DFT results

* diamond-cubic Ge [Fd-3m], S on Ge's site next to Sb on Ge's site, at the measured lattice, charge +1, C3v symmetry: DFT-PBEsol average distance between the defect S and its 3 neighbouring Ge atoms in a supercell of 64 lattice sites sampled at a single k-point 2.399 Å